Simulation summary

tetragonal RhPdP (P4/nmm) by SevenNet-l3i5 (machine-learned potential) -> E$_{form}$ -0.63 eV/atom